First-principles data

DFT-LDA run on YIn2SbTe6 in Pm finished: mean atomic volume = 31.1 Å^3/atom
HSE06 hybrid DFT run on Mg2Y3Sn in P-3m1 finished: mean atomic volume = 26.6 Å^3/atom